Q: What does r²SCAN give for LaYSn [I4/mmm]?
A: The electrons per atom (filled shells, La 5d) is 2.1, the band centre from the Fermi level (filled shells, La 5d) is -1.40 eV, the electrons per atom (filled shells, La 4f) is 0.1, the band centre from the Fermi level (filled shells, La 4f) is -1.15 eV, the electrons per atom (filled shells, Y 4d) is 2.0 and the band centre from the Fermi level (filled shells, Y 4d) is -1.48 eV.

Task: estimate the r2SCAN+U result for ZnMoF5 [C2/c].
Answer: electrons per atom (filled shells, Zn 3d) 9.9, band centre from the valence band top (filled shells, Zn 3d) -4.76 eV, electrons per atom (filled shells, Mo 4d) 3.8, band centre from the valence band top (filled shells, Mo 4d) -2.44 eV, electrons per atom (filled shells, F 2p) 5.7 and band centre from the valence band top (filled shells, F 2p) -4.46 eV

Q: What does r²SCAN give for Y3Cu6Sn5 [Immm]?
A: The electrons per atom (filled shells, Sn 5p) is 3.2 and the band centre from the Fermi level (filled shells, Sn 5p) is -3.15 eV.

Q: What does r²SCAN give for ScPdZnGa [F-43m]?
A: The electrons per atom (filled shells, Sc 3d) is 2.2, the band centre from the Fermi level (filled shells, Sc 3d) is -2.35 eV, the electrons per atom (filled shells, Pd 4d) is 9.3, the band centre from the Fermi level (filled shells, Pd 4d) is -3.56 eV, the electrons per atom (filled shells, Zn 3d) is 9.9 and the band centre from the Fermi level (filled shells, Zn 3d) is -7.76 eV.

Q: What does r²SCAN give for VCo2Ni [R-3m]?
A: The electrons per atom (filled shells, V 3d) is 3.9, the band centre from the Fermi level (filled shells, V 3d) is -2.76 eV, the electrons per atom (filled shells, Co 3d) is 7.8, the band centre from the Fermi level (filled shells, Co 3d) is -2.46 eV, the electrons per atom (filled shells, Ni 3d) is 8.8 and the band centre from the Fermi level (filled shells, Ni 3d) is -2.49 eV.

Task: estimate the r²SCAN result for Hf6MoFe5 [Cmmm].
Answer: electrons per atom (filled shells, Hf 5d) 3.1, band centre from the Fermi level (filled shells, Hf 5d) -2.12 eV, electrons per atom (filled shells, Mo 4d) 5.6, band centre from the Fermi level (filled shells, Mo 4d) -1.61 eV, electrons per atom (filled shells, Fe 3d) 6.9 and band centre from the Fermi level (filled shells, Fe 3d) -1.57 eV

Q: What does r2SCAN+U+rVV10 give for CsKVCl6 [Cm]?
A: The electrons per atom (filled shells, Cl 3p) is 5.5 and the band centre from the valence band top (filled shells, Cl 3p) is -2.00 eV.

Q: What does r²SCAN give for YbRu2P2 [I4/mmm]?
A: The electrons per atom (filled shells, Yb 5d) is 1.9, the electrons per atom (filled shells, Yb 4f) is 13.7, the band centre from the Fermi level (filled shells, Yb 4f) is -0.42 eV, the electrons per atom (filled shells, Ru 4d) is 7.4, the band centre from the Fermi level (filled shells, Ru 4d) is -3.23 eV and the electrons per atom (filled shells, P 3p) is 3.3.

Task: estimate the r²SCAN result for Sc2NiPd [Fm-3m].
Answer: electrons per atom (filled shells, Sc 3d) 1.8, band centre from the Fermi level (filled shells, Sc 3d) -2.31 eV, electrons per atom (filled shells, Ni 3d) 8.9, band centre from the Fermi level (filled shells, Ni 3d) -1.92 eV, electrons per atom (filled shells, Pd 4d) 9.3 and band centre from the Fermi level (filled shells, Pd 4d) -3.95 eV

Q: What does r²SCAN give for Y2MgZrO [P4/mmm]?
A: The electrons per atom (filled shells, Y 4d) is 2.2, the band centre from the Fermi level (filled shells, Y 4d) is -1.51 eV, the electrons per atom (filled shells, Zr 4d) is 3.0, the band centre from the Fermi level (filled shells, Zr 4d) is -1.39 eV, the electrons per atom (filled shells, O 2p) is 4.9 and the band centre from the Fermi level (filled shells, O 2p) is -6.53 eV.

Task: estimate the r²SCAN result for KLiN2H4S2O6 [P2_1].
Answer: electrons per atom (filled shells, S 3p) 1.3, band centre from the valence band top (filled shells, S 3p) -6.22 eV, electrons per atom (filled shells, O 2p) 4.9 and band centre from the valence band top (filled shells, O 2p) -2.65 eV

Task: estimate the r2SCAN+rVV10 result for Ba2Pt3AuSb4 [P-4m2].
Answer: electrons per atom (filled shells, Ba 5p) 6.0, band centre from the Fermi level (filled shells, Ba 5p) -13.47 eV, electrons per atom (filled shells, Pt 5d) 9.2, band centre from the Fermi level (filled shells, Pt 5d) -3.40 eV, electrons per atom (filled shells, Au 5d) 9.7 and band centre from the Fermi level (filled shells, Au 5d) -4.87 eV

Q: What does r²SCAN give for RbZn4As2P [P4/mmm]?
A: The electrons per atom (filled shells, As 4p) is 4.6, the band centre from the valence band top (filled shells, As 4p) is -2.44 eV, the electrons per atom (filled shells, P 3p) is 4.8 and the band centre from the valence band top (filled shells, P 3p) is -3.62 eV.

Q: What does r²SCAN give for BaPtSn2 [Cmcm]?
A: The electrons per atom (filled shells, Sn 5p) is 3.0 and the band centre from the Fermi level (filled shells, Sn 5p) is -2.91 eV.

Task: estimate the r2SCAN+rVV10 result for Sr2RhPt3Bi4 [P-4m2].
Answer: electrons per atom (filled shells, Bi 6p) 3.5 and band centre from the Fermi level (filled shells, Bi 6p) -3.61 eV

Task: estimate the r²SCAN result for Hf2Ni3Cu2 [C2/m].
Answer: electrons per atom (filled shells, Hf 5d) 3.2, band centre from the Fermi level (filled shells, Hf 5d) -2.81 eV, electrons per atom (filled shells, Ni 3d) 8.9, band centre from the Fermi level (filled shells, Ni 3d) -2.24 eV, electrons per atom (filled shells, Cu 3d) 9.7 and band centre from the Fermi level (filled shells, Cu 3d) -3.46 eV

Task: estimate the r2SCAN+U result for RbK2VF5 [Immm].
Answer: electrons per atom (filled shells, F 2p) 5.7 and band centre from the valence band top (filled shells, F 2p) -5.74 eV

Task: estimate the r2SCAN+rVV10 result for C6H7NO3S [P21/c].
Answer: electrons per atom (filled shells, C 2p) 2.9, band centre from the valence band top (filled shells, C 2p) -4.22 eV, electrons per atom (filled shells, H 1s) 0.6, band centre from the valence band top (filled shells, H 1s) -6.09 eV, electrons per atom (filled shells, O 2p) 4.9 and band centre from the valence band top (filled shells, O 2p) -2.64 eV

Q: What does r2SCAN+rVV10 give for ordered MnTe0.5Se1.5 [P-3m1]?
A: The electrons per atom (filled shells, Se 4p) is 4.5 and the band centre from the Fermi level (filled shells, Se 4p) is -3.25 eV.

Task: estimate the r2SCAN+U result for Fe9O10 [P-1].
Answer: electrons per atom (filled shells, Fe 3d) 6.1, band centre from the valence band top (filled shells, Fe 3d) -4.32 eV, electrons per atom (filled shells, O 2p) 5.2 and band centre from the valence band top (filled shells, O 2p) -4.38 eV

Q: What does r2SCAN+rVV10 give for Cd2ZnCl6 [C2/c]?
A: The electrons per atom (filled shells, Cd 4d) is 10, the band centre from the valence band top (filled shells, Cd 4d) is -6.53 eV, the electrons per atom (filled shells, Zn 3d) is 10, the band centre from the valence band top (filled shells, Zn 3d) is -5.19 eV, the electrons per atom (filled shells, Cl 3p) is 5.7 and the band centre from the valence band top (filled shells, Cl 3p) is -1.46 eV.

Q: What does r²SCAN give for ordered AuSn0.5Ge0.5 [R-3m]?
A: The electrons per atom (filled shells, Au 5d) is 9.6, the band centre from the Fermi level (filled shells, Au 5d) is -4.93 eV, the electrons per atom (filled shells, Sn 5s) is 1.7, the band centre from the Fermi level (filled shells, Sn 5s) is -6.93 eV, the electrons per atom (filled shells, Sn 5p) is 2.4 and the band centre from the Fermi level (filled shells, Sn 5p) is -3.53 eV.

Task: estimate the r²SCAN result for Li2UV2S6 [C2/m].
Answer: electrons per atom (filled shells, U 6d) 2.7, electrons per atom (filled shells, U 5f) 2.8, band centre from the valence band top (filled shells, U 5f) -1.16 eV, electrons per atom (filled shells, V 3d) 3.7, band centre from the valence band top (filled shells, V 3d) -1.72 eV and electrons per atom (filled shells, S 3p) 4.7

Q: What does r²SCAN give for Li3AmS3 [R-3]?
A: The electrons per atom (filled shells, Am 6d) is 2.0, the electrons per atom (filled shells, Am 5f) is 6.4, the band centre from the Fermi level (filled shells, Am 5f) is -0.81 eV, the electrons per atom (filled shells, S 3p) is 4.9 and the band centre from the Fermi level (filled shells, S 3p) is -2.50 eV.